First-principles data

Si: the Si(001) surface with 2 C and 1 O added, structure f3a5b4 | PBEsol | ΔE vs. initial structure -0.76 eV